formula  space group  functional  ⟨d⟩ from the Al site to its 4 NNs [Å]
Al4Se3S  Cm, monoclinic  r²SCAN+D3(BJ)  2.450
AlCuY  C2/m, monoclinic  DFT (r2SCAN)  2.604